{"compound": "Mg4HfN4", "space_group": "P-3m1, trigonal", "method": "r2SCAN meta-GGA", "bulk modulus B0 [GPa]": 131}
{"compound": "Lu2GeS5", "space_group": "C2/m, monoclinic", "system": "temperature: 300", "method": "Boltzmann equation in PET-MAD, on a structure that the potential relaxed and DFT didn't", "relative coherence contribution to the lattice thermal conductivity at 300 K (BTE, machine-learned potential) [%]": 2.82, "fractional four-phonon scattering rate Γ4/Γ_tot of heat-carrying phonons at 300 K from the Boltzmann transport equation (BTE) using an ML interatomic potential [%]": 10.2, "phonon mean-free-path at a normalised accumulated thermal conductivity of 0.5 at 300 K (Peierls–Boltzmann equation, ML interatomic potential) [nm]": 74.5, "κL along a at 300 K (MLIP, BTE) [W/m-K]": 5.45, "κ_lat along the b axis at 300 K from the phonon Boltzmann equation with a machine-learned potential [W/m-K]": 3.22, "phonon thermal conductivity along the c axis at 300 K from the BTE with an ML potential [W/m-K]": 5.22}
{"compound": "Ta2O5", "space_group": "C2/m", "measured": "Ta2O5 (phase not stated): band gap = 4.0 eV (approximate)", "method": "HSE06 hybrid DFT", "calculated energy band gap [eV]": 3.9}
{"compound": "NiGe(BO3)2", "space_group": "R-3, rhombohedral", "system": "temperature: 300", "method": "Boltzmann equation in PET-OMat, on a structure that the potential relaxed and DFT didn't", "average fractional linewidth Γ/ω at T = 300 K from the phonon BTE with an ML potential [%]": 1.00, "relative coherence contribution to the lattice thermal conductivity at 300 K (BTE, machine-learned potential) [%]": 1.76, "fractional four-phonon scattering rate Γ4/Γ_tot of heat-carrying phonons at 300 K from the Boltzmann transport equation (BTE) using an ML interatomic potential [%]": 3.9, "phonon mean-free-path at a normalised accumulated thermal conductivity of 0.5 at 300 K (Peierls–Boltzmann equation, ML interatomic potential) [nm]": 42.9}
{"compound": "GaGeSiP (01-15)", "space_group": "R3m, rhombohedral", "method": "r2SCAN meta-GGA", "remark": "may be polar", "surface energy γ [J/m^2]": 1.3}
{"compound": "LiZr2Rh2CuSn2", "space_group": "R3m, rhombohedral", "method": "r²SCAN+rVV10", "bulk modulus B0 [GPa]": 151}
{"compound": "SrTiSiO5", "space_group": "C2/c, monoclinic", "method": "PBE0", "calculated energy band gap [eV]": 5.3}
{"compound": "Rb3Mo2N5", "space_group": "R-3c, rhombohedral", "method": "HSE06 hybrid DFT", "heat of formation [eV atom⁻¹]": -0.4}